calcium thallium bromide (CaTlBr3) in P2_1/m, No. 11, freestanding sheet, 1-layer / HISS+SOC (remark: doubtful) / effective mass of electrons: 1.20 m0